First-principles data

Compound, Space group, System, Method, Result, lab value
HfGe3, Cmcm, -, LDA, density 9.55 g/cm³; states at Fermi level 0.26 per eV per atom, -
YZrS, P4/nmm, -, r2SCAN, density 5.19 g/cm³; cohesive energy 5.71 eV/atom; states at Fermi level 0.71 per eV per atom, -
Au3CaGe, P4/nmm, -, r2SCAN, density 11.19 g/cm³; energy above competing phases 26 meV/atom; cohesive energy 3.74 eV/atom; states at Fermi level 0.41 per eV per atom, -
HfCu2Tl2Te4, C2/m, -, r2SCAN+rVV10, density 8.29 g/cm³; energy above competing phases 11 meV/atom; cohesive energy 3.77 eV/atom, -
TlSnIF2, Cm, -, r2SCAN, density 6.09 g/cm³; energy above competing phases 42 meV/atom; cohesive energy 3.37 eV/atom, -
Cu2NaS2, P-3m1, -, r2SCAN+rVV10, density 4.26 g/cm³; energy above competing phases -13 meV/atom; cohesive energy 3.75 eV/atom; states at Fermi level 0.63 per eV per atom, -
BeCO3, Ama2, -, r2SCAN+rVV10, density 2.24 g/cm³; energy above competing phases 16 meV/atom; cohesive energy 6.10 eV/atom, -
LiCaN, Pnma, -, optB86b-vdW, density 2.40 g/cm³; energy above competing phases -39 meV/atom, -
ZnNa2H4, Fd-3m, -, r2SCAN, density 2.28 g/cm³, -
RhBiO3, R3c, -, r2SCAN, density 9.65 g/cm³; energy above competing phases 37 meV/atom; cohesive energy 4.31 eV/atom, -
IrYP, P-6m2, treated as non-magnetic, r2SCAN, density 9.16 g/cm³; states at Fermi level 0.633 per eV per atom, -
IrIn3, P42/mnm, -, r2SCAN, density 9.91 g/cm³; energy above competing phases -21 meV/atom; cohesive energy 3.85 eV/atom; states at Fermi level 0.19 per eV per atom, -
Pd2MgCa, Fm-3m, -, r2SCAN, density 6.18 g/cm³; energy above competing phases 75 meV/atom; cohesive energy 3.62 eV/atom; states at Fermi level 0.37 per eV per atom, -
LaCo4B4, P42/n, -, r2SCAN, density 7.34 g/cm³; energy above competing phases 25 meV/atom; cohesive energy 5.62 eV/atom; states at Fermi level 0.38 per eV per atom, -
RuH3, Pm-3m, -, r2SCAN, density 7.84 g/cm³; energy above competing phases 309 meV/atom; cohesive energy 3.02 eV/atom; states at Fermi level 0.34 per eV per atom, -
ordered InTe0.5Se0.5, P-6m2, -, r2SCAN+rVV10, density 5.58 g/cm³; energy above competing phases 19 meV/atom; cohesive energy 3.15 eV/atom, -
alpha-NaFeO2-type HfSrN2, -, -, r2SCAN+rVV10, density 8.63 g/cm³; energy above competing phases -90 meV/atom; cohesive energy 6.23 eV/atom, -
BiSeI, C2/m, -, r2SCAN+rVV10, density 6.40 g/cm³; energy above competing phases 5 meV/atom; cohesive energy 2.72 eV/atom, "BiSeI (Pnma): density = 7.16 g/cm³ (298 K, X-ray)"
TlAsO4, I-4, -, r2SCAN, density 5.48 g/cm³; energy above competing phases 93 meV/atom; cohesive energy 3.75 eV/atom, -
In4Pt4Mg, R-3m, -, PBE, density 12.12 g/cm³; energy above competing phases 44 meV/atom; cohesive energy 4.18 eV/atom; states at Fermi level 0.39 per eV per atom, -
RaHfS3, Pnma, -, r2SCAN+rVV10, density 6.62 g/cm³; energy above competing phases 28 meV/atom; cohesive energy 5.63 eV/atom, -
B3AsSe6, Pa-3, -, r2SCAN, density 3.31 g/cm³; energy above competing phases 9 meV/atom; cohesive energy 3.85 eV/atom, -
CaBr2O4, Fddd, -, r2SCAN, density 4.02 g/cm³; energy above competing phases 221 meV/atom; cohesive energy 3.09 eV/atom, -
Ga5Hg3Ac2, P-4m2, -, r2SCAN, density 10.04 g/cm³; cohesive energy 2.77 eV/atom; states at Fermi level 0.299 per eV per atom, -